OH adsorbate on a clean AlN(10-10) substrate, non-dissociative adsorption, θ = 1.08 nm⁻² | r2SCAN+rVV10 | q_ads (Bader, net): -0.86 e | ΔE_vac on adsorption: 0.45 eV | modulus of the adsorbate's Hirshfeld-projected spin magnetic moment: 0.01 μ_B
lone W adatom on W(110) capped with one pseudomorphic Pd monolayer | transition-state theory on PBEsol with r2SCAN+rVV10's prefactor (remark: not checked against measurements; the added element's arrangement is assumed; the prefactor is assumed, and may be tenfold off; only a scale, as the barrier is under 3 kT) | atomic exchange rate per path, adatom with surface atom, at 400 °C: 3.7e+11 s⁻¹
clean Mo(110), reaction [C5H4N]* + Mo(cht)(CO)3 → [C5H4N]Mo(cht)(CO)2* + CO (Mo(cht)(CO)3 = tricarbonyl(cycloheptatriene)molybdenum) at a full inhibitor layer of pyridine (bound by pyridine → C5H4N* + ½ H2; 4.6 per nm²), supercell area of 1.54 nm² | rev-vdW-DF2//r2SCAN+rVV10 (remark: not checked against measurements; a spectator ligand has slipped on or left its metal) | energy change of reaction from isolated reactants to adsorbed products: 0.77 eV | ΔEr for non-interacting reactants going to non-interacting products: 2.83 eV
Ir(111), with a quarter layer of O in fcc hollows (2×2), surface O atom (bonded to Ir, and to C of the adsorbate; 0.8 Å above the adsorbate-free surface's top heavy atom) beside intact adsorbed hexafluoroacetylacetone (enol), coverage 0.98 per nm² | r2SCAN on r2SCAN+rVV10 geometries (remark: a bond of the surface opens) | ground-state QTAIM charge of O: -1.09 e | QTAIM charge of O in the presence of the core hole, including the hole's charge: -0.70 e
gaseous cyclo[CH2CH2CH2CH2CH2] | PBE0-D3(BJ) | permanent dipole moment: 0.02 D | ε_HOMO: -8.69 eV | calculated frontier orbital energy gap: 8.54 eV | E_ZPE: 370.0 kJ/mol | Sm° (T = 298 K): 285 J/(mol K)
the gas-phase reaction Zr(NiPr2)(OMe)3 → Zr(NHiPr)(OMe)3 + propene | PBE0-D3(BJ) (remark: not checked against measurements) | enthalpy of activation at 298 K (one step): 266.2 kJ/mol | entropy change from reactants to transition state at 298 K and 1 bar, one step: -18 J/(mol K)
clean Cu(111), MoO2Cl2 adsorbed on a full inhibitor layer of pyridine (bound by pyridine → C5H4N* + ½ H2; 4.7 per nm²), less one molecule per cell,, supercell area of 1.48 nm² | transition-state theory on rev-vdW-DF2//r2SCAN+rVV10 (remark: not checked against measurements; the inhibitors move aside, over an unknown barrier; with estimated vibrations) | Ea(molecular desorption, 400 °C) in the Arrhenius rate law: 1.02 eV | log10 of the first-order rate constant for molecular desorption in s⁻¹ at 250 °C: 7.6 | log10 of the first-order rate constant for molecular desorption in s⁻¹ at 400 °C: 9.8 | log10 of the first-order rate constant for molecular desorption in s⁻¹ at 550 °C: 11.2
bare β-Si3N4(0001), surface N atom (bonded to 2 Si, and to Si of the adsorbate; 0.1 Å below the adsorbate-free surface's top heavy atom) beside the adsorbed product of the step SiMe3(NMe2) → SiMe3* + NMe2*, coverage 0.67 per nm² | PBEsol ΔSCF on r2SCAN+rVV10 geometries (remark: its lab check passed, but had no case like this; the surface is metastable, as it has a lower form; the product may have lower forms) | N 1s XPS peak position on a binding-energy scale zeroed at the adsorbate-free surface's vacuum level and calibrated with one measured line: 403.21 eV | N 1s CLS relative to the substrate component: 0.39 eV
wurtzite zinc monoxide (P6₃mc), Pd atom occupying a Zn lattice site, spin-polarized, total moment 2 μB at charge state 0 and 1 μB at charge state -1 | r2SCAN + one-dimensional multiphonon theory with HSE06 coupling (remark: one charge would lose its carrier to a band; such values missed their lab check badly, and real capture can be far faster) | direct non-radiative multiphonon capture cross-section for electrons at 300 K, defect initially in charge state 0: 4.1e-22 cm²
methylated amorphous SiO2 (a model of SiOCH), with 2.8 Si-CH3 and 1.4 OH per nm², full inhibitor layer of butylphosphonic acid (bound by BuPO3H2 + OH* → PC4H10O3* + H2O), 1.45 nm² cell, 0.7 molecules per nm² | r2SCAN+rVV10 (remark: another form might fill its gaps; one patch of a glass that a learned potential made; the slab may have a lower form) | highest occupied level of the slab relative to vacuum: -7.03 eV | lowest unoccupied level of the slab relative to vacuum: -1.08 eV
monoclinic HfO2 (P21/c), N on O's site next to Si on Hf's site, charge 0, spin 1/2, on the O site with 4 Hf at a mean 2.20 Å, about C1 symmetry, nucleus: O with 3 Hf at 2.04 to 2.12 Å, 3.16 Å from the atom with the most spin | r2SCAN on HSE06 geometries (remark: this charge is never the stable one; in a test radical the isotropic part was over 25% off the all-electron value) | a_iso(¹⁷O): -3.64 MHz | oxygen-17 anisotropic hyperfine constant b, defined by A∥ = a + 2b: -2.62 MHz
the reaction SiClF3* → SiClF2* + F* on Si-terminated NbSi2(10-12) | rev-vdW-DF2 (remark: not checked against measurements) | ΔE of reaction with adsorbates at infinite separation: -0.42 eV